We ran rigid-ion Morse (force field) on O8SiSn3 [Immm, No. 71] and found that its bulk modulus is 226 GPa.